Computed values

With r2SCAN on r2SCAN+rVV10 geometries, we obtain for a surface Hf atom (bonded to 4 O and 2 F, and to C of the adsorbate; 1.0 Å below the adsorbate-free surface's top heavy atom) beside intact adsorbed Ru(EtCp)2 on fluorinated monoclinic HfO2(001) with 7.6 × 10¹⁴ bridging F atoms/cm² (coverage 0.95 per nm²) (remark: one of several forms of this termination; the surface is metastable, as it has a lower form; less sure, as electrons probably drifted into a level that the hole pulls down) a final-state Bader charge of Hf, including the core-hole charge of 2.74 e.